Computed values

| Formula | Symmetry | Case | Method | Remark | Result |
|---|---|---|---|---|---|
| Ag6Cl2STe | C2, no. 5 | - | HSE06@PBE | - | calculated band gap 1.41 eV |
| In2GaAs3 | P3m1 | - | DFT (PBE) | - | lowest zone-center optical phonon frequency (negative if imaginary) 36.85 cm⁻¹ |
| Sb2Se | P4/nmm, no. 129 | - | PBE+D3 | - | electronic density of states near the Fermi level (within about 0.2 eV) 0.474 states/eV per atom |
| Ge2SbScTe5 | P3m1, no. 156 | +2% uniaxial strain along [1-100] | rev-vdW-DF2 | - | average transverse strain -0.529 % |
| WMn | Pm-3m | - | DFT-LDA | not the ground state | calculated band gap 0.00 eV |
| HfN3NbZr | I4mm, no. 107 | +1% biaxial strain in the (110) plane | DFT (PBEsol) | - | average volume per atom 11.4 Å3/atom |
| Se4SnW | P2/m, no. 10 | at 1 GPa | optB88-vdW | - | calculated band gap 0.00 eV |
| AuNSc3 | Pm-3m, no. 221 | - | revTPSS | - | electronic density of states near the Fermi level (within about 0.2 eV) 1.290 states/eV per atom |